First-principles data

[PBEsol] Re3Fe2Co3 (Pm, monoclinic): E_f = 0.06 eV/atom
[LDA] In7GaSe4S4 (P3m1): direction-averaged hole mass mh (harmonic mean) = 0.200 m0